Task: estimate the r2SCAN with spin-orbit coupling result for Pb3TiO5 (P21).
Answer: electronic band gap E_g at the r²SCAN+SOC level 2.81 eV

Task: estimate the r2SCAN with spin-orbit coupling result for MgCd3S4 (P-43m).
Answer: electronic band gap E_g at the r²SCAN+SOC level 2.21 eV

Q: What does r2SCAN with spin-orbit coupling give for BiSbTe2S (R3m)?
A: The electronic band gap E_g at the r²SCAN+SOC level is 0.31 eV.

Task: estimate the r2SCAN with spin-orbit coupling result for vacancy-ordered double perovskite cesium hexaiodohafnate.
Answer: electronic band gap E_g at the r²SCAN+SOC level 2.20 eV